Compound & Symmetry & Case & Method & Result \\
\hline
Ce1 In4 Pd1 & Cmcm, #63 & - & BEEF-vdW & net magnetization 0.18 μB per atom \\
Ag1 Al1 Mg2 Se4 & I-42m, #121 & (100) surface plane, 14.9-Å-thick slab & DFT-r2SCAN & ionization energy 6.14 eV \\